Simulation summary

r2SCAN predicts that BiTa₅Hf₂Na in P4/nmm has a crystal density of 12.80 g/cc, a formation energy with respect to competing phases of 133 meV per atom, a cohesion energy of 6.20 eV/atom and a D(EF) of 1.10 per eV per atom. r2SCAN gives TiZrC₂ in R3̄m a shear modulus of 175 GPa and an E of 423 GPa. r2SCAN predicts that orthorhombic CuGeO₃ has a ΔHf of -1.36 eV/atom. r2SCAN+rVV10, against HSE06's band edges gives H in an interstitial position (Hᵢ) in NbTeSeI₂ in C2/m an EC − ED of 0.90 eV, an acceptor ionisation energy (EA − EV) of 0.66 eV, a depth of the defect's deepest level from the nearer band edge of 0.59 eV and a H⁺ interstitial formation energy at the top of the valence band (chemical potential from H₂ gas) of 1.30 eV. r2SCAN predicts that Be₃Ni (210) in Fm3̄m (no spin) has a work function Φ of 4.69 eV. r2SCAN predicts that the (110) surface of La2ON in P4/mmm has a work function Φ of 1.88 eV. r2SCAN predicts that ReInN₂ in Imma has a ΔHf of 0.14 eV/atom. r2SCAN predicts that the (0001) surface of CdSb2O6 in P-31m has a specific surface energy of 0.74 J m-2. r2SCAN+rVV10 gives BiSeO₃Cl in Pnma a crystal density of 6.05 g/cc, a formation energy with respect to competing phases of 16 meV per atom and a cohesion energy of 3.65 eV/atom. r2SCAN predicts that Na₂₃Sb₇S₃₁ (110) in C2 has a specific surface energy of 0.22 J m-2. r2SCAN gives Zn₃Be₄PdNi₅ in I4mm a bulk modulus B of 173 GPa. r2SCAN+U, scaled to measurement predicts that CaTe₂O₅ in P4₂/nbc (ion: Mn2+) has a Mn²⁺ emission energy (r2SCAN+U) of 1.96 eV.